Calculated properties

## Y₃O₃N in No. 166, wavelength: 266, thickness: 1000, diameter: 30, bias: 2, gap: HSE06, bands: semilocal
HSE06, with r2SCAN's spin-orbit correction results
calculated energy gap of the photodiode's absorbing layer: 3.33 eV

## Si₂₇As₄ in No. 217, wavelength: 850, thickness: 600, diameter: 5, bias: 1.2, gap: HSE06, bands: hse06
HSE06, with r2SCAN's spin-orbit correction results
calculated energy gap of the photodiode's absorbing layer: 1.03 eV

## MgZn4S5 in I-4, wavelength: 248, thickness: 2000, diameter: 50, bias: 3, gap: HSE06, bands: semilocal
HSE06, without spin-orbit coupling results
calculated energy gap of the photodiode's absorbing layer: 3.59 eV

## ZrSnO4 in P2/c, wavelength: 193, thickness: 1200, diameter: 40, bias: 3, gap: HSE06, bands: semilocal
HSE06, with r2SCAN's spin-orbit correction results
calculated energy gap of the photodiode's absorbing layer: 5.25 eV

## CaCeAs₂ in No. 166, wavelength: 850, thickness: 1500, diameter: 20, bias: 2, gap: HSE06, bands: hse06
HSE06, with r2SCAN's spin-orbit correction results
calculated energy gap of the photodiode's absorbing layer: 1.03 eV

## In₂AsP in No. 115, wavelength: 850, thickness: 1500, diameter: 30, bias: 3, gap: HSE06, bands: hse06
HSE06, with r2SCAN's spin-orbit correction results
calculated energy gap of the photodiode's absorbing layer: 0.82 eV

## AlN in No. 55
HSE06, without spin-orbit coupling results
calculated energy gap of the photodiode's absorbing layer: 5.49 eV

## Mg₅ZnSn₆Sb₁₂ in No. 1
HSE06, with r2SCAN's spin-orbit correction results
calculated energy gap of the photodiode's absorbing layer: 0.68 eV

## AlSi₃C₃N in No. 25, wavelength: 355, thickness: 2000, diameter: 80, bias: 5, gap: HSE06, bands: semilocal
HSE06, without spin-orbit coupling results
calculated energy gap of the photodiode's absorbing layer: 2.18 eV

## Se8S in C2, wavelength: 580, thickness: 500, diameter: 5, bias: 0, gap: HSE06, bands: semilocal
HSE06, with r2SCAN's spin-orbit correction results
calculated energy gap of the photodiode's absorbing layer: 1.70 eV

## YAlO3 in P63cm, wavelength: 193, thickness: 2000, diameter: 50, bias: 3, gap: HSE06, bands: semilocal
HSE06, with r2SCAN's spin-orbit correction results
calculated energy gap of the photodiode's absorbing layer: 5.69 eV

## HgZn2Te3 in Imm2, wavelength: 670, thickness: 2500, diameter: 30, bias: 5, gap: HSE06, bands: hse06
HSE06, with r2SCAN's spin-orbit correction results
calculated energy gap of the photodiode's absorbing layer: 1.04 eV

## Th₅SnO₁₂ in No. 29, wavelength: 248, thickness: 2000, diameter: 80, bias: 5, gap: HSE06, bands: semilocal, shift: 0.34
HSE06, with r2SCAN's spin-orbit correction and a shift set by hand results
remark: with an input set by hand
calculated energy gap of the photodiode's absorbing layer: 4.38 eV

## NaZn₂InTe₄ in No. 31, wavelength: 470, thickness: 400, diameter: 20, bias: 0.8, gap: HSE06, bands: semilocal
HSE06, with r2SCAN's spin-orbit correction results
calculated energy gap of the photodiode's absorbing layer: 1.67 eV

## SnSiO₄ in No. 63, wavelength: 248, thickness: 2000, diameter: 80, bias: 5, gap: HSE06, bands: semilocal
HSE06, with r2SCAN's spin-orbit correction results
calculated energy gap of the photodiode's absorbing layer: 3.69 eV

## CdGaAsS in No. 31, wavelength: 530, thickness: 600, diameter: 10, bias: 0.5, gap: HSE06, bands: semilocal
HSE06, with r2SCAN's spin-orbit correction results
calculated energy gap of the photodiode's absorbing layer: 1.47 eV

## Sn₂TeI₂ in No. 166, wavelength: 630, thickness: 500, diameter: 5, bias: 0, gap: HSE06, bands: semilocal
HSE06, with r2SCAN's spin-orbit correction results
calculated energy gap of the photodiode's absorbing layer: 1.05 eV

## Bi₁₂SnO₂₀ in No. 197
HSE06, with r2SCAN's spin-orbit correction results
calculated energy gap of the photodiode's absorbing layer: 3.33 eV

## MgInAlTe₄ in No. 82, wavelength: 430, thickness: 400, diameter: 20, bias: 0.8, gap: HSE06, bands: semilocal
HSE06, with r2SCAN's spin-orbit correction results
calculated energy gap of the photodiode's absorbing layer: 1.94 eV

## CdZnGe₂As₄ in No. 82, wavelength: 850, thickness: 800, diameter: 10, bias: 2.8, gap: HSE06, bands: hse06
HSE06, with r2SCAN's spin-orbit correction results
calculated energy gap of the photodiode's absorbing layer: 0.72 eV

## CaIr₂P₂ in No. 154
HSE06, with r2SCAN's spin-orbit correction results
calculated energy gap of the photodiode's absorbing layer: 0.58 eV

## HgCdBr₄ in No. 166, wavelength: 355, thickness: 2000, diameter: 50, bias: 3, gap: HSE06, bands: semilocal, hole mobility: 2.1
HSE06, with r2SCAN's spin-orbit correction results
remark: with an input set by hand
calculated energy gap of the photodiode's absorbing layer: 2.93 eV

## Cd₂B₂O₅ in No. 2, wavelength: 248, thickness: 2000, diameter: 80, bias: 5, gap: HSE06, bands: semilocal
HSE06, with r2SCAN's spin-orbit correction results
calculated energy gap of the photodiode's absorbing layer: 4.32 eV

## Ca2In2O5 in Cmcm, wavelength: 248, thickness: 2000, diameter: 80, bias: 5, gap: HSE06, bands: semilocal
HSE06, with r2SCAN's spin-orbit correction results
calculated energy gap of the photodiode's absorbing layer: 3.92 eV